crystal	symmetry	method	formation energy from the elements [eV atom⁻¹]
Cu32Hg15BeO64	I-4, no. 82	r2SCAN+U	-0.55